Calculated properties

Formula  Space group  Case  Method  Remark  Result
reaction cyclo[C(CF3)CHC(CF3)OSiHO]* → SiHOC(CF3)(CHC(CF3)(O))* on Ir(211)  -  -  r2SCAN+rVV10//rev-vdW-DF2  the same calculation in rev-vdW-DF2 missed its lab check  activation energy from the adsorbed reactant 0.69 eV
otherwise H-terminated Si(001)-(2×1)  -  reaction SnCl4(g) → SnCl3* + Cl* (dissociative adsorption) at the two atoms of one dimer (bare Si and bare Si), in-plane supercell area 2.36 nm²  HSE06-D3(BJ)//r2SCAN+rVV10 with a ωB97M-V cluster correction  not checked against measurements  reaction energy relative to the separated reactants -3.55 eV
a-InGaZnO (In:Ga:Zn = 3:1:2)  -  In atom (bonded to 5 O and 1 H; to 5 O without the defect; 2.29 Å from the defect) at an O vacancy holding one H (charge +1; as H on metal; the missing O was bonded to 4 In; nearest metals In at 2.0 Å, In at 2.3 Å, In at 2.4 Å, In at 2.4 Å and In at 3.4 Å)  r2SCAN  such values missed their lab check, which had only other elements; a learned potential made the glass; the structure isn't a minimum in HSE06; includes a lasting rearrangement of the glass  nuclear quadrupole interaction constant C_Q(¹¹⁵In) -169 MHz; electric field gradient asymmetry parameter 0.39
amorphous Si<sub>3</sub>N<sub>4</sub> surface with 4.3 NH<sub>2</sub> nm⁻² and 4.3 NH nm⁻²  -  reaction N-H* + MoCl5 → N-MoCl4* + HCl at a full inhibitor layer of butylamine (bound by BuNH2 → C4H11N*; 1.7 per nm²), in-plane cell area 1.16 nm²  HSE06-D3(BJ)//r2SCAN+rVV10  not checked against measurements; its edge-sharing tetrahedra may be unusually reactive; one patch of a glass that a learned potential made; the slab has a lower form  reaction energy with the products still adsorbed, referenced to the separated reactants -1.99 eV
OSG (SiCOH) with one methyl group per three Si atoms (modeled as Si<sub>30</sub>C<sub>10</sub>O<sub>55</sub>H<sub>30</sub>)  -  reaction Si-O + H2O → Si-OH + H-O of one molecule with one Si-O bond, reaction at the bond whose TS lies lowest of those examined  r2SCAN on r2SCAN+rVV10 geometries  barely checked against measurements; the glass is a bond-switching model; probably about 0.2 eV too low, to judge by coupled cluster on molecules  barrier height from the molecule's lowest-energy configuration adjacent to the bond 0.97 eV
a-InGaZnO (In:Ga:Zn = 2:1:3)  -  In atom (neighbours O at 2.05, 2.13, 2.20 and 2.20 Å; nearest metal Zn at 3.18 Å; 3.45 Å from the defect) with the most spin in its sphere at an O vacancy holding one H (charge 0; as H on metal; the missing O was bonded to 2 In and 1 Zn; nearest metals Zn at 1.8 Å, In at 2.1 Å, In at 2.3 Å, In at 3.4 Å and Zn at 3.4 Å)  HSE06 on r2SCAN geometries  not checked against measurements; a learned potential made the glass; it may ionize in a larger cell; this method's Ga and In couplings were 30 to 70% too small in two measured radicals; the isotropic part lacks core polarization; this form is never the stable one in HSE06  ¹¹⁵In isotropic hyperfine coupling constant 1757 MHz; principal ¹¹⁵In hyperfine coupling constant of least magnitude 1696 MHz; middle eigenvalue of the In-115 hyperfine matrix (ordered by magnitude) 1697 MHz; ¹¹⁵In hyperfine interaction along the principal axis of strongest coupling 1877 MHz
CH<sub>2</sub>NCH<sub>2</sub>* fragmentation step giving CH<sub>2</sub>N* + CH<sub>2</sub>* on a HfN(100) slab with an Hf/N mixed termination  -  -  rev-vdW-DF2  this method missed its lab check; the program warned about an electronic state  activation energy from the adsorbed reactant 1.07 eV
alpha-Al<sub>2</sub>O<sub>3</sub>  -  interstitial N atom, defects of charge -3 at 1×10²⁰ cm⁻³, no scattering by free electrons or holes, mean over crystal directions  PBEsol (partly with r2SCAN force constants) + T-matrix and Boltzmann transport  the same calculation in r2SCAN missed its lab check on dopants that give free carriers; the defect's scattering is probably a little low  relative decrease in lattice thermal conductivity κ<sub>L</sub> at 300 K 26 %; 1/κ<sub>defective</sub> − 1/κ<sub>pristine</sub> at 300 K 9.8 m K/kW
bare monoclinic HfO2(-111)  -  Cl atom (in Cl3Hf; bonded to Hf) of the adsorbed product of the step HfCl4 → HfCl3* + Cl*, coverage 0.76 per nm²  r2SCAN+rVV10  the product may have lower forms  internuclear distance of the chlorine-hafnium bond 2.31 Å; height relative to the topmost heavy atom of the surface before adsorption 3.0 Å
amorphous InGaZnO4 (cooled at 270 K/ps)  -  Zn atom (bonded to 4 O; 3.82 Å from the defect) at an O vacancy holding one H (charge -1; as H on metal; the missing O was bonded to 2 In and 1 Ga; nearest metals Ga at 1.6 Å, In at 2.1 Å, In at 2.7 Å, Ga at 3.5 Å and Ga at 3.6 Å)  HSE06 on r2SCAN geometries  such values missed their lab check; a learned potential made the glass; it may ionize in a larger cell; metals trap two of the electrons, and in HSE06 such forms are almost never as stable as charge +1  QCC C_Q for Zn-67 13.3 MHz
Ba + Bi system (two neutral atoms in free space)  -  lowest-lying state found, central collision (b = 0), energy in the centre-of-mass frame  scalar-relativistic CCSD(T)  not checked against measurements  distance of closest approach at 300 eV 1.074 Å; distance of closest approach at 1000 eV 0.800 Å; distance of closest approach at 3000 eV 0.585 Å
Al_Ti in the TiN(111)/m-HfO<sub>2</sub>(001)/TiN(111) stack  -  electrode surface layer at interface 1, site coordination 1 Hf + 3 N + 1 O, 6.3×10¹³/cm²  HSE06  one site in one model; only its sign was checked against measurements  electron injection barrier shift (positive = EWF increase) -0.01 eV
amorphous Hf2Si2O5N2  -  reaction Hf-N + HF → Hf-F + H-N of one molecule with one Hf-N bond, at one 2.12 Å bond picked for a low product, with the attacked Hf bonded to 3 N and 3 O, and the leaving N to 2 Si and 1 Hf at angles of 121° and 123° to the bond  r2SCAN+rVV10  this method missed its lab check on reaction energies; a learned potential made the glass; other bonds change too; the search is unsure in glasses with a metal; the molecule splits at another bond first; the attacked bond doesn't fully break  product-state energy with the free molecule plus empty glass as the zero of energy (negative = more stable) -2.20 eV
oxidation of Ge(SiH<sub>3</sub>)<sub>2</sub>(OH)-H (a cluster analogue of SiGe) at its Ge-H bond by ethaneperoxoic acid in aqueous media  -  single-step oxidation in 1 M etchant, 3 extra water molecules treated explicitly  PBE0-D3(BJ)/SMD//B3LYP-D4  this method missed its lab check; the change with temperature is unreliable; B3LYP-D4 and ωB97M-V disagree, so the saddle may be misplaced; ωB97M-V's barriers for Ge and SiGe are far above those from measured etch rates  log10 of the pseudo-first-order Eyring rate constant per bond in s⁻¹ at 80 °C and 1 mol/L etchant -2.6
(101)-oriented α-cristobalite SiO<sub>2</sub> with a single-silanol surface concentration of 4.9 × 10¹⁴ cm⁻²  -  N atom (in a molecule with no bond to the surface; bonded to H and 2 C; donating an H bond to O) of intact adsorbed pyrrole, surface coverage 0.61 nm⁻²  r2SCAN+rVV10  -  internuclear distance of the nitrogen-hydrogen bond 1.02 Å; length of the shortest nitrogen–carbon bond 1.36 Å; longest N–C bond length 1.37 Å; H···acceptor distance of the hydrogen bond donated to O 1.96 Å; height relative to the topmost heavy atom of the surface before adsorption 1.5 Å
the Σ27 (115)[1-10] symmetric tilt grain boundary in rock-salt TiN  -  -  r2SCAN  not checked against measurements  work of separation into two free surfaces 1.87 J m-2
wurtzite-type Al<sub>0.67</sub>Sc<sub>0.33</sub>N doped with beryllium on 8.33% of the cation sites and oxygen on 8.33% of the anion sites  -  stress-free, Al<sub>28</sub>Sc<sub>16</sub>Be<sub>4</sub>N<sub>44</sub>O<sub>4</sub> SQS supercell, one configuration, monodomain  r2SCAN  the same calculation in r2SCAN+rVV10 missed its lab check; uncertain, as one strain is very soft; functionals disagree widely  piezoelectric modulus d<sub>33</sub> 20.1 pm/V
(CH<sub>3</sub>)<sub>3</sub>CN on W(110)  -  -  optB88-vdW//rev-vdW-DF2  the same calculation in rev-vdW-DF2 missed its lab check  formation energy w.r.t. CH<sub>4</sub>(g) + NH<sub>3</sub>(g) + H<sub>2</sub>(g) 0.48 eV
interstitial H near the interface of amorphous SiO<sub>2</sub> on amorphous InGaZnO<sub>4</sub> (model 2)  -  distance to interface 2 = 0.4 Å, in a-SiO<sub>2</sub>, CN(O) = 1 at q = +1, CN(Zn) = 1 at q = -1  HSE06  one site in one model; one charge is only metastable; the H stays a proton, with its electrons on the stack's own atoms; its depth differs with its charge; this method missed its lab check  (+1/0) charge transition level above the VBM of amorphous InGaZnO<sub>4</sub> 4.70 eV; E<sub>CBM</sub>(a-InGaZnO<sub>4</sub>) − ε(+1/0) -2.08 eV; (+1/0) charge transition level above the VBM of amorphous SiO<sub>2</sub> 5.45 eV; E<sub>CBM</sub>(a-SiO<sub>2</sub>) − ε(+1/0) 2.02 eV
P42/nmc tetragonal ZrO<sub>2</sub>, Sm on 18.8% of cation sites, compensating O vacancies on 4.69% of O sites  -  unstressed, disorder represented by a single Zr<sub>26</sub>Sm<sub>6</sub>O<sub>61</sub> quasirandom cell  r2SCAN+rVV10  not checked against measurements; the tetragonal cell is distorted, and is tetragonal only on average; nearer to cubic than to tetragonal; 4f levels left out  calculated band gap (counting any defect levels) 4.24 eV
MnCl<sub>2</sub> (10-14)  -  reaction Mn(NH3)* + 2 Cl* → Mn vacancy + MnCl2(NH3)(g) at a top Mn atom (originally bonded to 5 Cl), 1.58 nm² slab cell  RPBE//r2SCAN+rVV10  not checked against measurements  desorption energy of the volatile etch product 0.91 eV
Cu  Fm-3m, #225  constant hydrostatic P = 4 GPa, tension ∥ [100], other σ<sub>ij</sub> relaxed, σ and ε referenced to the state under P alone  r2SCAN  -  minimum phonon frequency over q-points commensurate with a small supercell at a tensile strain of 7.5% (excluding acoustic modes at Γ, imaginary given as negative) 2.64 THz
CH<sub>3</sub>NCH<sub>2</sub>* → CH<sub>3</sub>NCH* + H* on Mo(111)  -  -  rev-vdW-DF2  this method missed its lab check  activation energy from the adsorbed reactant 0.51 eV; E<sub>a</sub>,app (from the gas-phase reactant) -1.81 eV
BN  F-43m, #216  N-site O, charge 0, spin 1/2, about Td symmetry, nucleus: N with 4 B at 1.56 to 1.57 Å, 4.6 Å from the atom with the most spin, mean of 8 alike  HSE06  this charge is never the stable one; may not be the lowest state of this charge; not fully relaxed; the cell is far too small for this state  ¹⁴N principal hyperfine coupling constant (smallest in magnitude) 8.74 MHz; principal component of A(¹⁴N) with the second-largest magnitude 8.74 MHz; largest-magnitude principal value of the ¹⁴N hyperfine tensor 8.76 MHz; core spin-polarisation contribution to the ¹⁴N Fermi contact term 0.23 MHz